Compound & System & Functional & Remark & Segregation energy from the same sort of site in bulk Al3Sc (negative if bound) at the most stable site [eV] \\
\hline
Cl substituting for Al at the Σ11 (113)[1-10] symmetric tilt grain boundary in L12 Al3Sc & 0.9 solute atoms per nm² & PBEsol & not checked against measurements & -1.31 \\